ordered Ba0.5Ca0.5HPO4 [No. 14]
functional: r2SCAN shifted to the HSE06 gap
onset of direct absorption at 1 per μm: 8.16 eV
calculated onset above band gap: 0.85 eV
onset of direct absorption at 10 per μm: 8.50 eV
direct absorption at 589 nm: 0.00 per μm
efficiency of an ideal solar cell 0.5 μm thick by direct absorption: 0.0 %

Ni6CuB2 [No. 71]
functional: r²SCAN
reflectance (450 nm): 59 %
reflectance (550 nm): 61 %
reflectance (633 nm): 64 %
reflectance (650 nm): 64 %

C8H7ClO2S [No. 14]
functional: r²SCAN
r2SCAN gap without the coupling: 3.18 eV

Ru2MnGa [No. 123]
functional: r²SCAN
largest spin moment within a sphere: 3.17 μB

Sc2SeBr2 [No. 166]
functional: r2SCAN+rVV10
states at the Fermi level per eV per atom of its element (Sc 3d): 1.05
states at the Fermi level per eV per atom of its element (Se 4p): 0.033
states at the Fermi level per eV per atom of its element (Br 4p): 0.041

SrTcF6 [No. 166]
functional: r²SCAN
electron mass (in the ab plane): 9.5 m_e
electron mass (along c): 10 m_e

CsMo3S3 [P63/m]
functional: r²SCAN
colour CIELAB (L*): 65
colour CIELAB (a*): 0.00
colour CIELAB (b*): -10
colour CIELAB (C*): 10

Au4Ga [No. 65]
functional: r²SCAN
shear modulus: 15.5 GPa
Young's modulus: 44.5 GPa
Poisson ratio: 0.44
density: 15.5 g/cm³
hydrostatic bulk modulus: 117 GPa
universal anisotropy index: 2.2

Sr4RhPd [C2/c]
functional: r²SCAN
states at the Fermi level per eV per atom of its element (Sr 4d): 0.40
states at the Fermi level per eV per atom of its element (Rh 4d): 0.23
states at the Fermi level per eV per atom of its element (Pd 4d): 0.059

LaNiPdAs2 [No. 129]
functional: r²SCAN
elastic constant (C11): 182 GPa
elastic constant (C12): 84.2 GPa
elastic constant (C13): 91.0 GPa
elastic constant (C33): 196 GPa
elastic constant (C44): 64.9 GPa
elastic constant (C66): 41.2 GPa

RhCuZn2 [No. 139]
functional: r²SCAN
states at the Fermi level: 0.25 per eV per atom

Mg4NiZn3 [No. 123]
functional: r²SCAN
interband ε2 (3 eV): 8.2
interband ε2 (5 eV): 2.2

Ba4CrNb3O12 [No. 229]
functional: r2SCAN+U
remark: metallic, and in good metals electrons carry most of the heat
bulk over shear modulus: 1.78
longitudinal sound speed: 6.83 km/s
transverse sound speed: 3.87 km/s
mean sound speed: 4.31 km/s
Debye temperature: 539 K
minimum lattice thermal conductivity: 1.4 W/(m K)

Ag2MnTi2S6 [No. 162]
functional: r²SCAN
mean electron effective mass: 1.30 electron masses

beta-Zn3(PO4)2 [No. 14]
functional: r²SCAN
shear modulus: 33.6 GPa
Young's modulus: 89.5 GPa
Poisson ratio: 0.33
density: 4.23 g/cm³
hydrostatic bulk modulus: 84.4 GPa
universal anisotropy index: 0.94
experimental value: Zn3(PO4)2 (monoclinic): density = 4 g/cm³ (288 K)

ZrPd2Si2 [No. 139]
functional: HSE06
calculated band gap: 0.00 eV

PdAuS2 [No. 166]
functional: r²SCAN
bulk modulus: 86 GPa

ordered LaAg2In0.5Al1.5 [No. 115]
functional: r²SCAN
resistivity times mean free path along worst axis: 17.5 ×10⁻¹⁶ Ω m²

LuCuOS [P4/nmm]
functional: r2SCAN shifted to the HSE06 gap
refractive index at 589 nm (across c): 2.70
refractive index at 589 nm (along c): 2.56

Ba2Zn3Ge5 [Ibam]
functional: r²SCAN
colour CIELAB (L*): 77
colour CIELAB (a*): 2
colour CIELAB (b*): -1
colour CIELAB (C*): 2

Sr3Au3Sn8 [No. 12], 119Sn Mössbauer effect
functional: r²SCAN
mean isomer shift against CaSnO3 or SnO2: 2.41 mm/s

CH5O3P [P21/c]
functional: r2SCAN+rVV10
electrons per atom (filled shells, O 2p): 5.0
band centre from the valence band top (filled shells, O 2p): -2.53 eV

Na2AcIrH8 [No. 164]
functional: HSE06
calculated band gap: 3.28 eV

ZnMn3O10 [P-1]
functional: r2SCAN+U+rVV10
shear modulus: 27.3 GPa
Young's modulus: 68.0 GPa
Poisson ratio: 0.24
density: 3.66 g/cm³
hydrostatic bulk modulus: 23.7 GPa
universal anisotropy index: 20